Computed values

According to GGA-PBE, Sn2Cu3Ni3 (space group R-3m) (at p = 2.5 GPa) has a cell volume per atom of 13.5 Å³ per atom.
At the GGA-PBEsol level, InCe3O (space group Pm-3m) shows a density of states within about 0.2 eV of the Fermi energy of 2.485 states/eV per atom, a spin polarization near the Fermi level of 25.58 %, a G_VRH of 51.39 GPa, a Hill Young's modulus EH of 127.7 GPa, a C11 of 168.4 GPa and a C12 of 39.93 GPa.
At the LDA level, δ2-molybdenum mononitride (uniaxially strained by +2% along [1-100], zero transverse strain) shows a density of states within about 0.2 eV of the Fermi energy of 0.467 states/eV per atom, an average Fermi velocity of 6.893 10⁵ m/s and a uniaxial stress (tension positive) of 12.14 GPa.
At the PET-MAD-S 1.6 (machine-learned potential) level, AlInP2 (space group P3m1) shows a cell volume per atom of 23.0 Å³ per atom.
According to GGA-PBE, WP (tungsten phosphide) (space group P6_3mc) (remark: doubtful) has an average Fermi velocity of 4.379 10⁵ m/s.
According to GFN1-xTB (tight binding), Ga4As3P (space group Pmm2) (remark: without LO-TO splitting) has a highest optical phonon frequency at Γ of 306 cm⁻¹.
According to GGA-PBEsol, cubic perovskite lead zirconate has a lattice parameter along the a axis of 4.141 Å, a ρ of 8.103 g/cm³ and an average nearest-neighbor distance of 2.242 Å. In the lab, it shows a = 4.16 Å (cubic perovskite, paraelectric, 523 K) and a density of 7.9826 g/cm³ (cubic perovskite, 520 K, X-ray density from lattice constant).
According to MACE-MPA-0 (machine-learned potential), wurtzite aluminum antimonide (at p = 0.5 GPa) has a softest optical mode frequency at q = 0 (negative if unstable) of 52.66 cm⁻¹.
According to PET-OMat-S (machine-learned potential), hcp cobalt has a compression modulus of 151 GPa. As measured, it has a bulk modulus of 181.5 GPa.
According to LDA, WMo2S5Se (space group P3m1) has a theoretical Eg (direct) of 1.528 eV.
At the GGA-PBEsol level, CrMoC2S2 (space group P2/m) shows a cell volume per atom of 12.9 Å³ per atom.
According to PET-OMAD-S (machine-learned potential), InAu2 (space group P6_3/mmc) (remark: without LO-TO splitting) has a highest optical phonon frequency at Γ of 149 cm⁻¹.
At the r²SCAN level, a 2D slab of Hf2TeSeS2 (strained +1% along both in-plane axes) shows a theoretical Eg (direct) of 1.146 eV.
According to PBEsol0, zinc-blende cadmium sulfide (-0.75% (111) biaxial strain) has a theoretical Eg (direct) of 2.678 eV. Experimentally, unstrained CdS (sphalerite, F-43m) has a band gap of 2.4 eV.
At the GGA-PBEsol level, Si3CGe2 (space group Cm) (-1% biaxial strain in the (010) plane) shows a longest center-to-vertex distance in the Ge coordination polyhedron of 2.470 Å and a lattice strain perpendicular to the (010) planes of 0.864 %.
At the PBE+U level, Al3VO6 (space group Pc) shows a maximum site-projected spin moment of 1.900 Bohr magnetons.